Calculated properties

mBJ gives LaPbSbO$_{6}$ [P312, #149] (at p = 5 GPa) a theoretical lowest direct bandgap of 3.673 eV.
HSE gives La2OTe2 [Ibam] (on the lattice of La2OSe2) a theoretical lowest direct bandgap of 0.858 eV.